Computed values

compound & case & method & remark & electron barrier height [eV] & SBH for holes [eV] \\
\hline
Ti_Ni substitutional defect at the interface between NiSi(010) and Si(001) & 1.69×10¹⁴ atoms/cm² & HSE & another sort of site lies lower; an idealized interface; the same calculation in r2SCAN failed its lab check & 0.72 & 0.43 \\
Al substituting for Si at the NiSi(101)/Si(111) interface & 1.95×10¹⁴ atoms/cm² & r²SCAN & an idealized interface; this method failed its lab check & 0.41 & 0.37 \\